{"compound": "ordered PbGe1.5Si3.5", "space_group": "Cm", "method": "SevenNet-l3i5 (machine-learned potential)", "B_0 [GPa]": 56}
{"compound": "ZrCrAgSe4", "space_group": "P2/m", "method": "SevenNet-l3i5 (machine-learned potential)", "B_0 [GPa]": 45}
{"compound": "CsSnClI2", "space_group": "Pmmm", "method": "PET-MAD-S 1.6 (machine-learned potential)", "B_0 [GPa]": 18}
{"compound": "CsCl-type PdMg", "space_group": "Pm-3m", "method": "r²SCAN", "B_0 [GPa]": 104}
{"compound": "2H-GaAs", "method": "MACE-MPA-0 (machine-learned potential)", "B_0 [GPa]": 66, "expt.": "GaAs (F-43m): bulk modulus 74.8 GPa (single crystal, 300 K, from single-crystal elastic constants)"}
{"compound": "CdAuMg2", "space_group": "Fm-3m", "method": "GGA-PBEsol", "B_0 [GPa]": 73}
{"compound": "PbCd5Te6", "space_group": "C2/m", "method": "PET-MAD-S 1.6 (machine-learned potential)", "B_0 [GPa]": 47}
{"compound": "zinc-blende SiGe", "space_group": "F-43m", "method": "optB88-vdW", "B_0 [GPa]": 71}
{"compound": "Ga3AlP4", "space_group": "P-4m2", "method": "GGA-PBEsol", "B_0 [GPa]": 85}
{"compound": "ordered AlAs0.6Sb0.4", "space_group": "Imm2", "method": "SevenNet-0 (machine-learned potential)", "B_0 [GPa]": 59}
{"compound": "L12 Pt3Ti", "space_group": "Pm-3m", "method": "EAM (force field)", "B_0 [GPa]": 220}
{"compound": "rock-salt TiC", "method": "PET-OMat-S (machine-learned potential)", "B_0 [GPa]": 241, "expt.": "bulk modulus 241 GPa (single crystal, 298 K)"}